## LaFe2Si, (11-20) film, about 8 Å thick (on the ordered crystal's own axes), with Os for the outermost Fe
MS1 results
density of states within about 0.2 eV of the Fermi level: 0.648 states/eV per atom
spin polarisation near the Fermi level: 1.43 %
largest spin moment on one atom: 1.906 μB